r2SCAN+rVV10 gives a C atom (in C10H10Co2O4; bonded to O and Co, and to Ir of the surface) of reacted dicobalt hexacarbonyl tert-butylacetylene (split into C10H10Co2O4 (on Ir), CO (on Ir and O) and CO2 (with O from the slab, with no bond to the surface)) on Ir(111)-(2×2) with 0.25 ML of O in fcc sites (coverage 0.98 per nm²) (remark: other products may be lower) a C–O bond length of 1.18 Å, a C–Co bond length of 1.95 Å, a d(C–Ir_surf) of 1.97 Å and a z coordinate relative to the highest non-hydrogen atom of the slab without adsorbate of 0.7 Å.

r2SCAN+rVV10 gives a C atom (in C8H10O2Ru; bonded to O and Ru, and to Rh of the surface; one of 2 alike) of the adsorbed product of the step Ru(dmbd)(CO)3 → Ru(dmbd)(CO)2* + CO* (dmbd = 2,3-dimethylbutadiene) on bare Rh(111) (coverage 1.01 per nm²) (remark: the product may have lower forms) a C–O bond length of 1.18 Å, a C–Ru bond length of 1.99 Å, a d(C–Rh_surf) of 1.99 Å and a z coordinate relative to the highest non-hydrogen atom of the slab without adsorbate of 2.1 Å.

r2SCAN+rVV10 predicts that a C atom (in CO; bonded to O, and to Ni of the surface) of reacted COS (split into CO (on Ni) and S (on Al and Ni)) on bare NiAl(110) (coverage 1.08 per nm²) (remark: other products may be lower) has a C–O bond length of 1.15 Å, a d(C–Ni_surf) of 1.75 Å and a z coordinate relative to the highest non-hydrogen atom of the slab without adsorbate of 1.8 Å.

r2SCAN+rVV10 predicts that a C atom (bonded to 2 O and C, and to N of the surface) of intact adsorbed acetic acid on clean (10-10) surface of AlN (coverage 1.08 per nm²) (remark: at best metastable, as a reacted form is lower) has a C–O bond length of 1.41 Å, an interatomic distance between bonded C atoms of 1.52 Å, a d(C–N_surf) of 1.53 Å and a z coordinate relative to the highest non-hydrogen atom of the slab without adsorbate of 1.5 Å.

r2SCAN+rVV10 predicts that a C atom (bonded to O and Mo, and to 2 Ru of the surface) of intact adsorbed Mo(CO)6 on clean (110) surface of RuAl (coverage 1.00 per nm²) (remark: at best metastable, as a reacted form is lower) has a C–O bond length of 1.23 Å, a C–Mo bond length of 2.39 Å, a shortest C–Ru bond length to the surface of 1.93 Å, a longest C–Ru bond length to the surface of 2.30 Å and a z coordinate relative to the highest non-hydrogen atom of the slab without adsorbate of 1.6 Å.

r2SCAN+rVV10 predicts that a C atom (in CHNO; bonded to O and N, and to O of the surface) of reacted HNCO (turned into CH2NO2 (with OH from the slab, on Si)) on α-cristobalite SiO2(101) with 4.9 single silanols per nm² (coverage 0.61 per nm²) (remark: other products may be lower) has a C–O bond length of 1.23 Å, a C–N bond length of 1.36 Å, a d(C–O_surf) of 1.33 Å and a z coordinate relative to the highest non-hydrogen atom of the slab without adsorbate of 0.6 Å.

r2SCAN+rVV10 gives a C atom (bonded to O and Mo, and to O of the surface) of intact adsorbed Mo(CO)6 on pristine monoclinic HfO2(-111) (coverage 0.76 per nm²) a C–O bond length of 1.27 Å, a C–Mo bond length of 2.20 Å, a d(C–O_surf) of 1.33 Å and a z coordinate relative to the highest non-hydrogen atom of the slab without adsorbate of 1.2 Å.

r2SCAN+rVV10 predicts that a C atom (bonded to O and Ru, and to 3 Ru of the surface; one of 2 alike) of intact adsorbed RuCpEt(CO)2 on Ru(0001) (clean surface) (coverage 0.99 per nm²) (remark: at best metastable, as a reacted form is lower) has a C–O bond length of 1.25 Å, a C–Ru bond length of 1.99 Å, a shortest C–Ru bond length to the surface of 2.13 Å, a longest C–Ru bond length to the surface of 2.23 Å and a z coordinate relative to the highest non-hydrogen atom of the slab without adsorbate of 1.6 Å.

r2SCAN+rVV10 gives a C atom (bonded to O and W, and to Ti of the surface) of intact adsorbed W(CO)6 on bare (001) surface of C54-TiSi2 (coverage 0.64 per nm²) (remark: the thin slab distorts; the surface is metastable, as it has a lower form; at best metastable, as a reacted form is lower) a C–O bond length of 1.18 Å, a C–W bond length of 1.99 Å, a d(C–Ti_surf) of 2.44 Å and a z coordinate relative to the highest non-hydrogen atom of the slab without adsorbate of 2.4 Å.

r2SCAN+rVV10 predicts that a C atom (bonded to O and Co, and to O of the surface) of intact adsorbed CoCp(CO)2 on bare amorphous InGaZnO4 substrate (coverage 0.86 per nm²) (remark: one small patch, and a learned potential made the glass; a bond of the surface opens) has a C–O bond length of 1.27 Å, a C–Co bond length of 1.89 Å, a d(C–O_surf) of 1.32 Å and a z coordinate relative to the highest non-hydrogen atom of the slab without adsorbate of 0.2 Å.

r2SCAN+rVV10 predicts that a C atom (in C5HF6O2, which has no bond to the surface; bonded to O and 2 C; one of 2 alike) of reacted hexafluoroacetylacetone (enol) (split into C5HF6O2 (with no bond to the surface) and H (on N)) on amorphous Si3N4 (NH2: 4.3 nm⁻², NH: 4.3 nm⁻²) (coverage 0.86 per nm²) (remark: one small patch, and a learned potential made the glass; the surface is metastable, as it has a lower form; other products may be lower) has a C–O bond length of 1.24 Å, a d_min(C–C) of 1.41 Å, a largest bonded C–C distance of 1.55 Å and a z coordinate relative to the highest non-hydrogen atom of the slab without adsorbate of 1.4 Å.

DFT (r2SCAN) predicts that C on O's site next to La on Al's site in alpha-Al2O3 [R-3c] (charge 0, C1 symmetry) has a C-O bond distance at the defect site of 1.718 Å and a total spin magnetic moment of 0 Bohr magnetons.

r2SCAN+rVV10 gives a C atom (in C8H10O2Ru; bonded to O and Ru, and to 3 Mo of the surface; one of 2 alike) of reacted tricarbonyl(2,3-dimethylbutadiene)ruthenium (split into C8H10O2Ru (on Mo) and CO (on Mo)) on bare Mo(110) (coverage 0.89 per nm²) (remark: other products may be lower) a C–O bond length of 1.35 Å, a C–Ru bond length of 2.06 Å, a shortest C–Mo bond length to the surface of 2.11 Å, a longest C–Mo bond length to the surface of 2.30 Å and a z coordinate relative to the highest non-hydrogen atom of the slab without adsorbate of 1.4 Å.

r2SCAN+rVV10 gives a C atom (bonded to O and Mo; one of 6 alike) of intact adsorbed Mo(CO)6 on hydroxylated monoclinic ZrO2(-111), with 4.5 bridging OH per nm² (coverage 0.75 per nm²) a C–O bond length of 1.14 Å, a C–Mo bond length of 2.06 Å and a z coordinate relative to the highest non-hydrogen atom of the slab without adsorbate of 2.5 Å.

r2SCAN+rVV10 gives a C atom (bonded to O and 2 C; one of 2 alike) of intact adsorbed acetylacetone (enol) on bare GaAs(110) (coverage 0.74 per nm²) a C–O bond length of 1.31 Å, a d_min(C–C) of 1.38 Å, a largest bonded C–C distance of 1.48 Å and a z coordinate relative to the highest non-hydrogen atom of the slab without adsorbate of 3.0 Å.

r2SCAN+rVV10 predicts that a C atom (in C5CrO5; bonded to O and Cr; one of 4 alike) of reacted Cr(CO)6 (split into C5CrO5 (on Ni and Si) and CO (on Ni)) on bare NiSi(010), in the setting Pnma, whose b is the shortest axis (coverage 0.89 per nm²) (remark: the thin slab distorts; the surface is metastable, as it has a lower form; other products may be lower) has a C–O bond length of 1.15 Å, a C–Cr bond length of 1.87 Å and a z coordinate relative to the highest non-hydrogen atom of the slab without adsorbate of 2.7 Å.

r2SCAN+rVV10 predicts that a C atom (bonded to O and Mo, and to 2 Co of the surface) of intact adsorbed Mo(CO)6 on Co(0001) (clean surface) (coverage 1.19 per nm²) (remark: at best metastable, as a reacted form is lower) has a C–O bond length of 1.21 Å, a C–Mo bond length of 2.14 Å, a shortest C–Co bond length to the surface of 1.90 Å, a longest C–Co bond length to the surface of 2.25 Å and a z coordinate relative to the highest non-hydrogen atom of the slab without adsorbate of 1.7 Å.

r2SCAN+rVV10 gives a C atom (in C8H10O2Ru; bonded to O and Ru; one of 2 alike) of the adsorbed product of the step Ru(dmbd)(CO)3 → Ru(dmbd)(CO)2* + CO* (dmbd = 2,3-dimethylbutadiene) on Al(111) (clean surface) (coverage 0.91 per nm²) (remark: the product may have lower forms) a C–O bond length of 1.16 Å, a C–Ru bond length of 1.89 Å and a z coordinate relative to the highest non-hydrogen atom of the slab without adsorbate of 2.7 Å.

r2SCAN+rVV10 predicts that a C atom (bonded to O and 2 C, and to Ti of the surface) of intact adsorbed hexafluoroacetylacetone (enol) on (111) surface of TiN with a full oxygen overlayer where the next nitrogen layer would lie and hydrogen on every third oxygen atom (coverage 1.08 per nm²) (remark: an idealized termination; a bond of the surface opens) has a C–O bond length of 1.39 Å, a d_min(C–C) of 1.46 Å, a largest bonded C–C distance of 1.50 Å, a d(C–Ti_surf) of 2.07 Å and a z coordinate relative to the highest non-hydrogen atom of the slab without adsorbate of 2.6 Å.

PBEsol at r2SCAN's lattice predicts that a C-on-O substitution adjacent to a Mo-on-In substitution in bixbyite In2O3 (charge +3, C1 symmetry) has a C-O bond distance at the defect site of 1.329 Å.

DFT (r2SCAN) gives a C-on-O substitution adjacent to a Sn-on-Ga substitution in beta-Ga2O3 (charge +1, at a 3-fold site of O and a 6-fold site of Ga, Cs symmetry) a C-O bond distance at the defect site of 1.579 Å and a total spin magnetic moment of 0 Bohr magnetons.

r2SCAN+rVV10 gives a C atom (bonded to O and W, and to Si of the surface) of intact adsorbed W(CO)6 on bare Si(100) p(2×2) surface with tilted dimers (coverage 0.85 per nm²) (remark: at best metastable, as a reacted form is lower) a C–O bond length of 1.31 Å, a C–W bond length of 2.15 Å, a d(C–Si_surf) of 1.96 Å and a z coordinate relative to the highest non-hydrogen atom of the slab without adsorbate of 1.3 Å.

r2SCAN+rVV10 gives a C atom (in CO; bonded to O, and to 2 W of the surface) of reacted CoCp(CO)2 (split into C6H5CoO (on W) and CO (on W)) on bare W(110) (coverage 0.88 per nm²) (remark: other products may be lower) a C–O bond length of 1.17 Å, a shortest C–W bond length to the surface of 2.01 Å, a longest C–W bond length to the surface of 2.60 Å and a z coordinate relative to the highest non-hydrogen atom of the slab without adsorbate of 1.8 Å.

r2SCAN+rVV10 predicts that a C atom (bonded to O and N) of gaseous isocyanic acid (HNCO) (isolated molecule) has a C–O bond length of 1.16 Å and a C–N bond length of 1.21 Å.

r2SCAN+rVV10 gives a C atom (in CO; bonded to O, and to 3 Pt of the surface) of the adsorbed product of the step Ru(dmbd)(CO)3 → Ru(dmbd)(CO)2* + CO* (dmbd = 2,3-dimethylbutadiene) on bare Pt(111) (coverage 0.94 per nm²) (remark: the program warned about the relaxation's electronic state; the product may have lower forms) a C–O bond length of 1.19 Å, a shortest C–Pt bond length to the surface of 2.07 Å, a longest C–Pt bond length to the surface of 2.09 Å and a z coordinate relative to the highest non-hydrogen atom of the slab without adsorbate of 1.4 Å.

r2SCAN+rVV10 predicts that a C atom (in C5O5W; bonded to O and W; one of 5 alike) of reacted W(CO)6 (split into C5O5W (on Co and Si) and CO (on Co)) on clean Si-Co-Si trilayer-terminated CoSi2(111) (coverage 0.91 per nm²) (remark: other products may be lower) has a C–O bond length of 1.15 Å, a C–W bond length of 2.05 Å and a z coordinate relative to the highest non-hydrogen atom of the slab without adsorbate of 2.6 Å.